First-principles data

Crystal; Space group; Functional; Remark; Result
tetragonal Ca2HfPt7As3; I-4m2, #119; r2SCAN; -; "elastic constant (C11) 205 GPa; elastic constant (C12) 102 GPa; elastic constant (C13) 120 GPa; elastic constant (C33) 211 GPa; elastic constant (C44) 47.3 GPa; elastic constant (C66) 41.8 GPa"
PbTmInCl6; P-31c; HSE06; 4f levels left out; calculated least direct gap 4.30 eV
orthorhombic Na2Co(PO4)F; Pbcn, #60; r2SCAN+U; -; electron mass (along a) 34 m_e
C18H34CoN4O14; P-1; r2SCAN+rVV10 shifted to the HSE06 gap; -; "onset of direct absorption at 1 per μm 5.52 eV; calculated onset above band gap 1.43 eV; onset of direct absorption at 10 per μm 5.58 eV; direct absorption at 589 nm 0.00 per μm; efficiency of an ideal solar cell 0.5 μm thick by direct absorption 0.0 %"